Computed values

Compound, Case, Theory, Remark, Result
AlN(0001) with 75% F coverage relative to the top-layer Al sites, "surface Al atom (bonded to 3 N and F; 1.8 Å below the adsorbate-free surface's top heavy atom) beside intact adsorbed AlMe2Cl, adsorbate coverage of 1.00 per nm²", HSE06 ΔSCF on r²SCAN+rVV10 geometries, "its lab check passed, but had no case like this; the slab has an unscreened polarization field; the slab's own field lowers the top's lines by roughly 0.55 eV against the substrate's; at best metastable, as a reacted form is lower; a bond of the surface opens", Al 2p3/2 core-level shift with respect to the substrate line 0.91 eV
bare amorphous Al2O3, "surface Al atom (bonded to 5 O; 2.5 Å below the adsorbate-free surface's top heavy atom) beside intact adsorbed RuCp2, coverage 0.90 per nm²", r²SCAN ΔSCF on r²SCAN+rVV10 geometries, "its lab check passed, but had no case like this; one small patch, and a learned potential made the glass; a bond of the surface opens", Al 2p3/2 core-level shift with respect to the substrate line 0.17 eV; Al 2p3/2 initial-state shift vs. the substrate line 0.17 eV; final-state relaxation term in BE(Al 2p3/2) − BE(substrate Al 2p3/2) 0.00 eV